Computed values

compound & space group & case & method & result \\
\hline
monoclinic Pb3Sn2HgTe6 & C2/m, monoclinic & - & r²SCAN & lattice constant a 19.91 Å; lattice constant b 4.525 Å; lattice constant c 8.999 Å; density 7.678 g/cm³; mean distance to the nearest neighbour 3.158 Å; β of the conventional cell 103.1 ° \\
HfFe4Zr & F-43m & -1% uniaxial strain along [001] & PBEsol & volume 13.6 Å³ per atom \\
triclinic C34H44 & P-1, triclinic & at 4.5 GPa & vdW-DF2 & calculated band gap 1.24 eV \\
cubic Rb2ZrBr6 & Fm-3m, cubic & - & PET-OMat-S (machine-learned potential) & volume 37.1 Å³ per atom \\